formula & system & method & Bader charge of the Ir atom (defect charge +3) [e] & Bader charge of the Ir atom (defect charge +2) [e] & Bader charge of the Ir atom (defect charge 0) [e] & Bader charge of the Ir atom (defect charge -1) [e] & Bader charge of the Ir atom (defect charge -3) [e] \\
\hline
baddeleyite (zirconium(IV) oxide) & $\mathrm{Ir_{Zr}}$ defect & r²SCAN & 2.35 & 2.29 & 1.82 & 1.47 & 0.63 \\